formula  functional  height of Mo above the clean surface's top atoms [Å]  displacement of Mo from the lattice site [Å]  distance from Mo to the nearest N [Å]  distance from Mo to the nearest Ta [Å]  Bader charge of Mo [e]  largest displacement of a host atom [Å]
N-terminated ε-TaN(101̄1) with one Ta atom 3.3 Å below the surface replaced by Mo  rev-vdW-DF2  -3.32  0.02  2.02  2.83  0.78  0.03